First-principles data

Formula, Space group, Case, Method, Remark, Result
CaGa₂SiN₄, No. 121, "neutral nitrogen interstitial, 32-atom cell", GW (G₀W₀@r2SCAN), -, computed maximum bandgap in the neighbourhood of the Fermi energy 2.188 eV; computed highest occupied to lowest unoccupied eigenvalue gap 2.188 eV
Y₃PdIn₂Al₃ intermetallic, No. 189, -, hybrid DFT (HSE06), -, electronic density of states near the Fermi level (within about 0.2 eV) 0.245 states/eV per atom
Ca₂Ir₂GaSi (calcium iridium gallium silicide), No. 99, "magnesium at the calcium position (8-fold site), 1 in 8", DFT (r2SCAN), -, electronic density of states near the Fermi level (within about 0.4 eV) 0.339 states/eV per atom
Ti₄MoBi intermetallic, No. 12, "(1 1 0) face, 12.9 Å film", r2SCAN+SOC, doubtful: it includes the strain energy of another functional's geometry, E_surf 1.61 J/m^2
Li₃CeBi₂ intermetallic, No. 12, -, DFT (PBEsol), -, maximum site-projected spin moment 0.944 μB
ZrAu intermetallic, No. 123, "(1 0 1) face, 9.8 Å film", LDA+SOC, -, WF 4.48 eV
RuPb₃O₆ (ruthenium lead oxide), No. 36, "neutral oxygen vacancy (site 1 of 4), 40-atom cell", r2SCAN+rVV10, -, total magnetic moment per cell 8 μB; maximum site-projected spin moment 1.017 μB
SrCaScCuO6, F-43m, -, SevenNet-0 (machine-learned potential), -, V/N 12.2 Å^3/atom
monoclinic WP₂, -, "vanadium at the tungsten position, 1 in 12", BEEF-vdW, -, electronic density of states near the Fermi level (within about 0.4 eV) 0.351 states/eV per atom
6H-SiC, No. 186, "copper at the silicon position (site 1 of 3), 1 in 24", r2SCAN+rVV10, "doubtful: the moment doesn't fit the electron count, so bands are partly filled on this k-mesh", total magnetic moment per cell 1.625 μB; maximum site-projected spin moment 0.328 μB
Zr₆MoAg intermetallic, No. 12, "tungsten at the molybdenum position, 1 in 4", MS1, -, electronic density of states near the Fermi level (within about 0.4 eV) 1.054 states/eV per atom
Hf₂ZnN (hafnium zinc nitride), No. 166, "(112̄0) face, 6.4 Å film", hybrid DFT (HSE06), -, computed band-gap energy 0.00 eV